Simulation summary

r2SCAN meta-GGA run on CaLa2Rh2 (P4/mbm) finished: resistivity times mean free path along worst axis = 40.1 ×10⁻¹⁶ Ω m²
r2SCAN meta-GGA run on LaAg2F6 (C2/m) finished: mean Bader basin volume (Ag) = 18.8 Å³, mean Bader basin volume (La) = 18.4 Å³, mean Bader basin volume (F) = 15.6 Å³
r2SCAN meta-GGA run on tetragonal Pd₁₂PtSb₃ (P4/mmm) finished: colour CIELAB (L*) = 85, colour CIELAB (a*) = -2, colour CIELAB (b*) = 2, colour CIELAB (C*) = 3
r2SCAN meta-GGA run on tetragonal SrPd₂SiP (I4mm) finished: permittivity at 633 nm (ε1) = -2.8, permittivity at 633 nm (ε2) = 12
r2SCAN meta-GGA run on tetragonal SnGe₃ (P4̄m2) finished: bulk modulus = 61 GPa
r2SCAN meta-GGA run on orthorhombic Pd₁₄AuIn (Amm2) finished: nearest neighbours (Pd–Pd) = 2.77 Å, nearest neighbours (Pd–Au) = 2.78 Å, nearest neighbours (Pd–In) = 2.78 Å
r2SCAN meta-GGA run on tetragonal CaCu₂As₂ (P4/nmm) finished: calculated band gap = 0.00 eV
r2SCAN+rVV10 run on Ba5In2P6 (Pbam) finished: elastic constant (C44) = 26.0 GPa, elastic constant (C55) = 28.4 GPa, elastic constant (C66) = 27.2 GPa
r2SCAN meta-GGA run on cubic SrPtAl (P2₁3) finished: absorption of a small sphere in water (400 to 700 nm) = 24 μm²/μm³, absorption of a small sphere in water (700 to 1350 nm) = 8.6 μm²/μm³
r2SCAN+rVV10 shifted to the HSE06 gap run on monoclinic C₆H₅IO (P2₁/c) finished: onset of direct absorption at 1 per μm = 3.87 eV, calculated onset above band gap = 0.65 eV, onset of direct absorption at 10 per μm = 4.15 eV, direct absorption at 589 nm = 0.00 per μm, efficiency of an ideal solar cell 0.5 μm thick by direct absorption = 0.2 %
HSE06 hybrid DFT run on orthorhombic DyCo(CN)₆·4H₂O (Cmcm) (remark: 4f levels left out) finished: calculated band gap = 6.76 eV
r2SCAN+rVV10 run on orthorhombic BaLaCuSe₂S (Cmcm) finished: electron mass (along a) = 0.39 m_e, electron mass (along b) = 0.68 m_e, electron mass (along c) = 0.94 m_e
r2SCAN meta-GGA run on cubic MgTiRhIr (F4̄3m) finished: absorption of a small sphere in water (400 to 700 nm) = 12 μm²/μm³, absorption of a small sphere in water (700 to 1350 nm) = 4.4 μm²/μm³
r2SCAN meta-GGA run on orthorhombic Pd₆Si (Cmcm) finished: mean interband ε2 from 800 to 2500 nm = 49
r2SCAN meta-GGA run on tetragonal NbMnGe (P4/nmm) finished: site moments (Nb) = -0.11 μB, site moments (Mn) = 2.53 μB, site moments (Ge) = -0.05 μB
r2SCAN meta-GGA run on rhombohedral Sc₄Rh₂PtGa (R3̄m) (remark: metallic, and in good metals electrons carry most of the heat) finished: bulk over shear modulus = 2.69, longitudinal sound speed = 5.02 km/s, transverse sound speed = 2.51 km/s, mean sound speed = 2.81 km/s, Debye temperature = 323 K, minimum lattice thermal conductivity = 0.83 W/(m K)
r2SCAN meta-GGA run on tetragonal TiNb (P4/nmm) finished: unscreened plasma energy of free electrons = 5.19 eV, lowest plasmon = 10.29 eV, plasmonic quality −ε1/ε2 at 633 nm = 0.38, sunlight absorbed by an opaque piece = 34 %, daylight through a 10 nm film = 29 %, mean interband ε2 from 800 to 2500 nm = 54
r2SCAN meta-GGA run on orthorhombic TiNiRuZn (Pmmm) finished: colour CIELAB (L*) = 82, colour CIELAB (a*) = -1, colour CIELAB (b*) = 3, colour CIELAB (C*) = 3
r2SCAN+U run on monoclinic V₄O₉ (C2/m) finished: shear modulus = 36.5 GPa, Young's modulus = 89.9 GPa, Poisson ratio = 0.23, density = 3.29 g/cm³, hydrostatic bulk modulus = 45.5 GPa, universal anisotropy index = 1.4 [experiment: V4O9 (orthorhombic, Pnma): density 3.77 g/cm³ (X-ray density)]
r2SCAN+rVV10 run on GeO2N (Pm) finished: electrons per atom (filled shells, N 2p) = 3.0, band centre from the valence band top (filled shells, N 2p) = -3.83 eV
r2SCAN meta-GGA run on tetragonal Zr₄NiPd (P4/mcc) finished: states at the Fermi level per eV per atom of its element (Zr 4d) = 1.09, states at the Fermi level per eV per atom of its element (Ni 3d) = 0.47, states at the Fermi level per eV per atom of its element (Pd 4d) = 0.14
r2SCAN with spin–orbit coupling run on β-dizinc pyrophosphate (C2/m) finished: valence spin splitting = 0.00 meV, valence spin splitting coefficient α = 0.00 eV Å, conduction spin splitting = 0.00 meV, conduction spin splitting coefficient α = 0.00 eV Å
r2SCAN meta-GGA run on orthorhombic Co₅Si (Cmmm) finished: states at the Fermi level per eV per atom of its element (Co 3d) = 0.73, states at the Fermi level per eV per atom of its element (Si 3p) = 0.19
r2SCAN meta-GGA run on Sc2VCo3 (R-3m) finished: resistivity times mean free path along worst axis = 12.0 ×10⁻¹⁶ Ω m²
r2SCAN meta-GGA run on orthorhombic TaW₆Mo₅ (Immm) finished: unscreened plasma energy of free electrons = 6.24 eV, least unscreened plasma energy over polarisations = 5.94 eV, lowest plasmon = 15.51 eV, sunlight absorbed by an opaque piece = 36 %, daylight through a 10 nm film = 17 %, width of hyperbolic range = 0.00 eV
r2SCAN meta-GGA run on tetragonal Hf₃Pd₁₂Al (P4/mmm) finished: reflectance (450 nm) = 62 %, reflectance (550 nm) = 62 %, reflectance (633 nm) = 56 %, reflectance (650 nm) = 56 %
r2SCAN+rVV10 run on orthorhombic SrLaPt (Pmmn) finished: bulk modulus = 26 GPa
r2SCAN meta-GGA run on rhombohedral La₆PaO₁₂ (R3̄) finished: mean Bader charge (La) = 2.14 e, mean Bader charge (Pa) = 2.91 e, mean Bader charge (O) = -1.31 e
r2SCAN meta-GGA run on tetragonal YNiBi₂ (P4/nmm) finished: electrons per atom (filled shells, Bi 6p) = 3.5, band centre from the Fermi level (filled shells, Bi 6p) = -3.11 eV
r2SCAN with spin–orbit coupling run on monoclinic Mn₂RuSe₄ (C2/m) finished: magnetic anisotropy constant = 1.12 MJ/m³, magnetic anisotropy energy = 0.47 meV per magnetic atom, magnetic anisotropy field = 4.1 T, magnetic hardness parameter = 1.72, bound on the energy product = 95 kJ/m³, spin magnetisation = 0.69 T
r2SCAN+rVV10 run on CsNiUSe3 (Cmcm) finished: quadrupole coupling size (Ni) = 23.7 MHz, highest NQR line (Ni) = 12.8 MHz
r2SCAN meta-GGA run on orthorhombic Ca₃Ir₂Zn₃ (Cmcm) finished: interband ε2 (0.5 eV) = 46, interband ε2 (0.75 eV) = 38, interband ε2 (1 eV) = 30, interband ε2 (1.25 eV) = 28, interband ε2 (1.5 eV) = 25, interband ε2 (2 eV) = 17